compound & symmetry & system & functional & remark & result & experiment \\
\hline
Cl4Sr & P-1, no. 2 & - & HSE06+BSE & - & binding energy E_b of the lowest-energy direct exciton 2.366 eV; lowest dipole-allowed exciton energy 3.358 eV & - \\
GeP2Zn & P-4m2, no. 115 & (001) biaxial strain, ε = +1% & DFT-HSE06 & - & calculated bandgap 0.94 eV & unstrained GeP2Zn (chalcopyrite, I-42d): band gap = 2.2 eV (298 K) \\
Ba3SrTaNbS9 & P3m1 & - & SCAN & - & electron band mass 0.39 m0 & - \\
V2C & P-31m & - & PET-OMAD-S (machine-learned potential) & - & C44 127.9 GPa; Poisson's ratio (Voigt–Reuss–Hill average) 0.289; polycrystalline P-wave velocity 8.037 km/s; polycrystalline transverse sound velocity 4.375 km/s; θ_D^el 661.0 K & VC0.5 (alloy, orthorhombic, Pbcn): Debye temperature = 490 K (calorimetric) \\
GaMg2N4P & Pmn21, no. 31 & (001) biaxial strain, ε = -1.6% & r2SCAN+D3(BJ) & - & static dielectric constant ε_0 8.2 & - \\
Li2Na2P2Sr & R-3m, no. 166 & - & DFT-HSE06 & - & C33 61.70 GPa; C44 27.89 GPa; Poisson's ratio (Voigt–Reuss–Hill average) 0.182; polycrystalline P-wave velocity 5.731 km/s; polycrystalline transverse sound velocity 3.572 km/s; θ_D^el 426.3 K & - \\
AgHg2InS4 & Cm, no. 8 & - & DFT-HSE06 & - & calculated bandgap 0.71 eV & - \\
AgCuCdSiTe4 & I-4 & +1% biaxial strain in the (110) plane & DFT-HSE06 & without LO-TO splitting & highest phonon wavenumber at q = 0 (without LO–TO splitting) 357 cm⁻¹ & - \\
AgGaTe2 & I-42d, no. 122 & -2.25% uniaxial deformation along [110] & rMGGAC & - & calculated E_g (direct) 1.437 eV & unstrained AgGaTe2 (chalcopyrite, I-42d): band gap = 1.32 eV (direct) \\
Co3Si2Zr & P6/mmm, no. 191 & - & AM05 & - & formation enthalpy -0.79 eV per atom & - \\
BiLa3O3 & C2/m, no. 12 & - & MACE-MPA-0 (machine-learned potential) & - & cell volume per atom 22.7 Å³ per atom & - \\
Ga2O5Zn2 & R3m, no. 160 & (10-10) biaxial strain, ε = +1.5% & DFT-r2SCAN & - & lowest optical-branch frequency at the BZ center (negative for an imaginary mode) 64.35 cm⁻¹ & - \\
NbSbTi2 & P4/mmm, no. 123 & - & DFT-PBEsol & - & ⟨ρλ⟩ (orientational average) 12.46 10⁻¹⁶ Ω m²; in-plane ρλ product 13.80 10⁻¹⁶ Ω m²; out-of-plane (c-axis) ρλ product 10.42 10⁻¹⁶ Ω m²; Poisson's ratio (Voigt–Reuss–Hill average) 0.279; polycrystalline P-wave velocity 5.694 km/s; polycrystalline transverse sound velocity 3.153 km/s & - \\
InN3Sc2 & P-3m1, no. 164 & -3.6% biaxial strain in (0001), no Poisson relaxation & DFT-HSE06 & - & calculated E_g (direct) 3.115 eV & - \\
ordered GaP0.8Sb0.2 & Imm2, no. 44 & (100) biaxial strain, ε = +0.5% & GFN1-xTB (tight binding) & - & energy relative to the unstrained structure 0.508 meV per atom; mean in-plane normal stress in the tension-positive convention 0.680 GPa & - \\
Ca2La4Sn2ON & I4/mmm & - & DFT-PBEsol & - & C33 112.7 GPa; C44 48.86 GPa; Poisson's ratio (Voigt–Reuss–Hill average) 0.248; polycrystalline P-wave velocity 4.573 km/s; polycrystalline transverse sound velocity 2.647 km/s; θ_D^el 301.7 K & - \\
BeMg3SeTe3 & Cm, no. 8 & - & DFT-PBEsol & - & cell volume per atom 28.4 Å³ per atom & - \\
Nb2TiMo & F-43m & on the lattice of Nb2WMo & MS-PBEl & - & N(E) within ~0.2 eV of E_F 1.461 states/eV per atom; average electron speed at the Fermi level 4.535 10⁵ m/s & - \\
Cu3Hg2In3Te8 & P-4, no. 81 & - & DFT-PBEsol & without LO-TO splitting & highest phonon wavenumber at q = 0 (without LO–TO splitting) 175 cm⁻¹ & - \\
ordered Cu5Sn0.5Ge0.5 & C2/m, no. 12 & - & DFT-r2SCAN & - & theoretical density 9.073 g/cc; avg. NN distance r_NN 2.529 angstrom; unit-cell parameter a 7.621 angstrom; unit-cell edge length b 7.620 angstrom; length of lattice vector c 5.543 angstrom; β (conventional cell) 109.9 ° & - \\
Al4As5B & R3m, no. 160 & - & GFN1-xTB (tight binding) & - & cell volume per atom 20.0 Å³ per atom & - \\
B3In2P5 & Imm2, no. 44 & at the lattice parameters of Ga2B3P5 & DFT-HSE06 & - & calculated bandgap 0.00 eV & - \\
HfSeTe & P63mc & - & BEEF-vdW & - & N(E) within ~0.2 eV of E_F 0.191 states/eV per atom & - \\
Ca2Cl5Rb & Immm, no. 71 & sheared by +2.4% between the [010] and [100] axes & DFT-HSE06 & without LO-TO splitting & highest phonon wavenumber at q = 0 (without LO–TO splitting) 245 cm⁻¹ & - \\
MnFe2Si & Fm-3m & -1.5% uniaxial strain along [001] & PET-OMat-S (machine-learned potential) & - & lowest optical-branch frequency at the BZ center (negative for an imaginary mode) 269.6 cm⁻¹ & - \\
SiO2 & C2221 & +1.2% shear strain between [100] and [010] & DFT-r2SCAN & - & avg. NN distance r_NN 1.607 angstrom; smallest first-neighbour distance of oxygen 1.602 angstrom; longest O–X distance (X = first-shell neighbor) 1.614 angstrom & - \\
InAl3Sb2P2 & P3m1 & +1.5% uniaxial strain along [1-100] & PET-MAD-S 1.6 (machine-learned potential) & - & lowest optical-branch frequency at the BZ center (negative for an imaginary mode) 42.25 cm⁻¹ & - \\
Mg2PtSr & R3m, no. 160 & - & DFT-PBEsol & without LO-TO splitting & highest phonon wavenumber at q = 0 (without LO–TO splitting) 314 cm⁻¹ & - \\
Ge2P6SiZn3 & C2, no. 5 & - & DFT-r2SCAN & - & cell volume per atom 19.5 Å³ per atom & - \\
ZrIrCuZn & I-4m2 & - & DFT-PBEsol & - & N(E) within ~0.2 eV of E_F 0.499 states/eV per atom; average electron speed at the Fermi level 3.237 10⁵ m/s; modulus of rigidity (Hill average) 38.16 GPa; Young's modulus E in the Hill approximation 106.7 GPa; C11 182.5 GPa; C12 163.6 GPa & - \\
AlCaMgZn2 & I-4m2, no. 119 & +1.5% biaxial strain in (001), no Poisson relaxation & DFT-PBEsol & - & lowest optical-branch frequency at the BZ center (negative for an imaginary mode) 98.73 cm⁻¹ & - \\
K2AlInTe4 & I-42m & - & r2SCAN+D3(BJ)-ATM & - & m_h* (harmonic average over directions) 0.640 m0 & - \\